[vdW-DF-cx] GaAsO4 (gallium(III) arsenate) (P2_1/c, No. 14): me* = 0.24 m0
[LDA] Hg2Sn2Se3Te (Amm2, No. 38): calculated band gap = 0.00 eV